Computed values

bare NiAl(110), ordered monolayer of the alcohol C8H18O (R-OH → RO* + ½ H2, R = octyl) by BEEF-vdW on rev-vdW-DF2 geometries (remark: not checked against measurements; a small difference, which magnifies errors) -> reaction energy ΔE_r per molecule inserted into the monolayer (from 3.46 to 4.33 molecules/nm², negative if downhill) -1.2 eV
reaction MoO2(acac)2* → MoO(acac)2* + O* on Mo(110) precovered with 5.7 CH3 per nm², 1.75 nm² cell, acac: acetylacetonate by optB88-vdW//rev-vdW-DF2 (remark: the same calculation in rev-vdW-DF2 missed its lab check on clean surfaces' barriers; no saddle, and the path may rise further) -> energy of the highest point on the proposed path relative to the adsorbed reactant 0.33 eV, E_a,app along the proposed path (gas-phase reactant as reference) -3.82 eV